Calculated properties

According to r2SCAN+DMFT at 600 K with a fixed double counting, paramagnetic, with an assumed rate for phonons, hexagonal TiCoGe [P-62m, #189] (remark: with mostly assumed scattering) has a resistivity at 600 K by DMFT of 115 μΩ cm and a Seebeck coefficient at 600 K by DMFT of 28 μV/K. According to Boltzmann equation in r2SCAN+rVV10, with Ag's mass set to 23, AgIn5S8 [F-43m] (temperature: 300, grain: 50, mass of: Ag, mass: 23.0) has a share of the lattice thermal conductivity that is tunnelling between modes at 300 K by the Boltzmann equation in r2SCAN, with one element's mass changed of 7.80 %, a share of the heat-carrying phonons' scattering that is by four-phonon collisions at 300 K by the Boltzmann equation in r2SCAN, with one element's mass changed of 12.5 %, a free path beyond which half of the heat is carried at 300 K by the Boltzmann equation in r2SCAN, with one element's mass changed of 93.1 nm, a lattice thermal conductivity along a at 300 K by the Boltzmann equation in r2SCAN, with one element's mass changed of 3.44 W/(m K), a lattice thermal conductivity along b at 300 K by the Boltzmann equation in r2SCAN, with one element's mass changed of 3.44 W/(m K) and a lattice thermal conductivity along c at 300 K by the Boltzmann equation in r2SCAN, with one element's mass changed of 3.44 W/(m K). According to r2SCAN, the orthorhombic YNi5B2(1 3 0) surface [Immm, #71] (non-spin-polarized) has a surface energy of 2.1 J/m². At the r2SCAN+U+rVV10 level, tetragonal Sr4Ti3O10 [I4/mmm, #139] shows a formation energy of -3.4 eV per atom. According to r2SCAN, HgO [I4/mmm] has a formation energy of -0.2 eV per atom. In the lab, HgO (red, Pnma) shows a formation enthalpy of -90.8 kJ/mol (298.15 K). At the r2SCAN with the coupling to phonons level, tetragonal Rh4Pd2In2C [P4/mmm, #123] shows a Sommerfeld coefficient γ in r2SCAN of 22.76 mJ/(mol K²). At the anisotropic Eliashberg theory in r2SCAN level, triclinic Cu6Zn2Ge [P-1, #2] shows a superconducting temperature by anisotropic Eliashberg theory in r2SCAN of 0.0 K. According to HSE06, hexagonal DyAlCO [P6_3mc, #186] (remark: 4f levels left out) has a computed band gap of 2.1 eV. At the r2SCAN0 level, cubic double perovskite barium magnesium tungstate (remark: without LO-TO splitting) shows a highest zone-center phonon frequency of 850 cm⁻¹. Experiment gives it a highest zone-centre phonon of 817 cm⁻¹ (ordered perovskite, nu1 mode of WO6 octahedron, Raman). At the r2SCAN+U with independent particles and HSE06's gap, at long wavelengths level, cubic zirconium vanadate [Pa-3, #205] (gap: HSE06, wavelength: 248, thickness: 500) shows a long-wave refractive index by independent particles of 1.95 and a long-wave birefringence by independent particles of 0.000. At the Ziman's formula (on r2SCAN's electron-phonon coupling, with PBEsol's spin-orbit correction) level, orthorhombic Hf3BN2 [Immm, #71] shows a rise of the phonon-limited resistivity with temperature at 300 K of 0.457 % per K. At the r2SCAN+rVV10 level, orthorhombic MgBe2Te3 [Cmc2_1, #36] shows a bulk modulus of 52 GPa. According to AMSET without the carriers' screening of phonons (r2SCAN's bands fitted to HSE06's, with spin-orbit coupling), orthorhombic CdGaSbS [Pmn2_1, #31] (temperature: 300, bands: hse06, carriers: holes, doping: 19) has a Seebeck coefficient with 10¹⁹ holes per cm³ at 300 K by AMSET of 253 μV/K. At the r2SCAN level, hexagonal ZnZr4N3 [P6_3/mmc, #194] shows a formation energy of -1.5 eV per atom. At the HSE06 level, trigonal Pr2O2Se (praseodymium oxyselenide) [P-3m1, #164] (remark: 4f levels left out) shows a computed least direct gap of 3.69 eV. According to HSE06, monoclinic ThSn2O6 [C2/m, #12] has a lattice thermal conductivity in its best direction at 300 K by the Boltzmann equation in HSE06 of 11.27 W/(m K). According to BSE on r2SCAN, monoclinic Cd3(AsO4)2 (cadmium arsenate) [P2_1/c, #14] has a linear dichroism of the O K edge of 2.19 Mb. According to Boltzmann equation in PET-OMat, on a structure that the potential relaxed and DFT didn't, with Ga's mass set to 52, orthorhombic BaGa2O4 (barium gallate) [Pmmn, #59] (temperature: 300, mass of: Ga, mass: 52.0) has a share of the lattice thermal conductivity that is tunnelling between modes at 300 K by the Boltzmann equation in a learned potential, with one element's mass changed of 15.11 %, a share of the heat-carrying phonons' scattering that is by four-phonon collisions at 300 K by the Boltzmann equation in a learned potential, with one element's mass changed of 6.4 %, a free path beyond which half of the heat is carried at 300 K by the Boltzmann equation in a learned potential, with one element's mass changed of 14.2 nm, a lattice thermal conductivity along a at 300 K by the Boltzmann equation in a learned potential, with one element's mass changed of 3.90 W/(m K), a lattice thermal conductivity along b at 300 K by the Boltzmann equation in a learned potential, with one element's mass changed of 3.65 W/(m K) and a lattice thermal conductivity along c at 300 K by the Boltzmann equation in a learned potential, with one element's mass changed of 3.88 W/(m K). According to DD-r2SCANH with spin-orbit coupling, tetragonal PbBiO2I (lead bismuth oxyiodide) [I4mm, #107] has an excess of the least direct gap over the band gap by DD-r2SCANH of 0.20 eV. At the PBEsol level, NaCl-type hafnium monocarbide shows a net magnetic moment of 0.0 μB per atom. At the r2SCAN+rVV10 level, zinc silicate-III [Pnma, #62] shows a formation energy of -2.3 eV per atom. In the lab, Zn2SiO4 (R-3) shows a formation enthalpy of -1636.7 kJ/mol, or -2.4233 eV/atom (298 K). At the r2SCAN level, LaNiBN [P4/nmm] shows a computed band gap of 0.0 eV. When LaNiBN (P4/nmm) is measured, the band gap is 0 eV (a metal, no gap). According to r2SCAN+U, triclinic Bi2FeGaO6 [P1, #1] has a bulk modulus of 82 GPa. At the r2SCAN+U level, trigonal Ba5Cr5O14 [P-3m1, #164] shows a density of 5.71 g/cm³ and an energy above competing phases of -1 meV/atom. At the r2SCAN level, rhombohedral NaCaTa2O6 [R32, #155] shows a net magnetic moment of 0.0 μB per atom. At the r2SCAN level, monoclinic FeZrSbO6 [P2_1/c, #14] (remark: without LO-TO splitting) shows a highest zone-center phonon frequency of 763 cm⁻¹. According to r2SCAN+U, BaCuZnF7 [P21/c] has a formation energy of -2.7 eV per atom. At the r2SCAN level, trigonal Bi4AsSe7 [P-3m1, #164] shows a width of the hyperbolic range of photon energy of 0.00 eV, a chroma C* of 5, a lightness L* of 82, a redness a* of -2, a yellowness b* of -4 and a least plasma energy over polarisations of 0.84 eV. At the r2SCAN+rVV10 level, Bi2Se2S [Pnma] shows a density of 7.45 g/cm³, an energy above competing phases of 10 meV/atom and a cohesive energy of 3.13 eV/atom. According to HSE06, KSb3O4Cl2 [Amm2] has a computed least direct gap of 3.26 eV. At the harmonic phonons (r2SCAN+U, with PBEsol+U's Born charges) level, trigonal Ni15Ti4O24 [P-3m1, #164] shows a lowest optical phonon at Γ (negative if imaginary) by r2SCAN+U of 81 cm⁻¹, a mean phonon frequency by r2SCAN+U of 366 cm⁻¹, a zero-point energy by r2SCAN+U of 68.1 meV per atom, a top of the phonon spectrum by r2SCAN+U of 793 cm⁻¹ and a harmonic heat capacity per volume at 298 K by r2SCAN+U of 3.13 MJ/(m³·K). According to r2SCAN, Ta5As4 [I4/m] has a net magnetic moment of 0.0 μB per atom.